InGaZnO₄ (amorphous, quench rate = 270 K/ps), In atom (bonded to 5 O; to 6 O without the defect; 2.58 Å from the defect) at an O vacancy holding one H (charge +1; as H on metal; the missing O was bonded to 2 In and 1 Ga; nearest metals Ga at 1.9 Å, In at 2.3 Å, In at 2.6 Å, Zn at 2.8 Å and In at 3.1 Å) | r2SCAN (remark: not checked against measurements; a learned potential made the glass; without the cell's charged background, about 0.2 eV higher per unit of positive charge; with the core hole its sign may differ) | initial-state In 1s binding energy relative to the average for indium in the defect-free film 0.50 eV | initial-state ΔBE(In 1s) vs. the same atom without the defect 0.34 eV